Simulation summary

crystal	symmetry	system	theory	remark	result	experiment
Ni4Re	I4/m, tetragonal	-	LDA+SOC	-	electronic DOS in a window of about ±0.2 eV centered on the Fermi energy 0.712 states/eV per atom	-
Pd2Co3	P4/mmm, tetragonal	same cell size and shape as Co3Ni2	r²SCAN+rVV10	-	electronic DOS in a window of about ±0.2 eV centered on the Fermi energy 0.678 states/eV per atom; near-E_F spin polarization -63.09 %; maximum spin magnetic moment on a single atom 1.978 μ_B	-
TiHfSiGe	P21/m, monoclinic	-	r2SCAN	-	electronic DOS in a window of about ±0.2 eV centered on the Fermi energy 0.367 states/eV per atom	-
MoZr2Si2	P4/mbm, tetragonal	-	PBEsol+SOC	-	electronic DOS in a window of about ±0.2 eV centered on the Fermi energy 0.368 states/eV per atom	-
SmAg2Zn	C2/c	-	PBEsol	-	electronic DOS in a window of about ±0.2 eV centered on the Fermi energy 2.881 states/eV per atom; near-E_F spin polarization 84.52 %; maximum spin magnetic moment on a single atom 5.462 μ_B	-
Ti5Te4	I4/m	-3% uniaxial strain along [110]	GAM	doubtful: the average over energy may be far from the value at the Fermi level itself, and can even change the other way	electronic DOS in a window of about ±0.2 eV centered on the Fermi energy 0.794 states/eV per atom	-
CuRh5	P-3m1, trigonal	-	optPBE-vdW	-	electronic DOS in a window of about ±0.2 eV centered on the Fermi energy 1.298 states/eV per atom	-
MnS2	Fmm2, orthorhombic	-	LDA	-	electronic DOS in a window of about ±0.2 eV centered on the Fermi energy 0.728 states/eV per atom; mean Fermi velocity ⟨v_F⟩ 2.483 10⁵ m/s; near-E_F spin polarization 62.20 %; maximum spin magnetic moment on a single atom 1.432 μ_B	MnS2 (Pa-3): ordered moment = 5 μB (for Mn, 4.2 K)
Ga2Ag2ScSr	P-3m1, trigonal	-	rev-vdW-DF2	-	electronic DOS in a window of about ±0.2 eV centered on the Fermi energy 0.527 states/eV per atom	-
Al3Ni4MgCa2	P-4m2, tetragonal	+1.6% axial strain in the [001] direction	SCAN	doubtful	electronic DOS in a window of about ±0.2 eV centered on the Fermi energy 0.581 states/eV per atom	-
ScCuPb	P-62m	+1.6% biaxial strain in the (10-10) plane	TASK	-	electronic DOS in a window of about ±0.2 eV centered on the Fermi energy 0.168 states/eV per atom	-
PuCoC2	Amm2	+2.25% biaxial strain in the (001) plane	LDA	-	electronic DOS in a window of about ±0.2 eV centered on the Fermi energy 1.899 states/eV per atom; mean Fermi velocity ⟨v_F⟩ 0.805 10⁵ m/s; near-E_F spin polarization 84.87 %; maximum spin magnetic moment on a single atom 4.707 μ_B	-
Sn4CSi3	Amm2, orthorhombic	-1% (001) biaxial strain	PBEsol	-	electronic DOS in a window of about ±0.2 eV centered on the Fermi energy 0.104 states/eV per atom; strain energy 1.622 meV atom⁻¹; average in-plane normal stress (+ tensile, − compressive) -1.069 GPa	-
Ta3W2Nb4	P-3m1, trigonal	same cell size and shape as Nb4W2Mo3	LDA (VWN)	doubtful	electronic DOS in a window of about ±0.2 eV centered on the Fermi energy 0.964 states/eV per atom	-
CuCa3N2O	P4/mmm, tetragonal	+3% axial strain in the [001] direction	v2-sregTM	-	electronic DOS in a window of about ±0.2 eV centered on the Fermi energy 0.551 states/eV per atom	-
Ru3Co3Pt2Ni2	P4mm	-	PBEsol	-	electronic DOS in a window of about ±0.2 eV centered on the Fermi energy 1.387 states/eV per atom; near-E_F spin polarization -11.37 %; maximum spin magnetic moment on a single atom 1.041 μ_B	-